Computed values

* rutile PdO2, under an applied pressure of 2 GPa: PW91 DOS near EF (about ±0.2 eV) 0.854 states/eV per atom
* PtCu3Al4 (P4/mmm), under biaxial strain of -1.5% in the (001) plane: PET-MAD-S 1.6 (machine-learned potential) volume 13 Å³/atom
* BiSbTe3, atomically thin sheet: PBE calculated electronic band gap 0.8 eV
* ZrN (P6_3/mmc), uniaxial [0001] strain of -0.5%: AM05 (remark: doubtful) average band velocity magnitude at EF 4.776 10⁵ m/s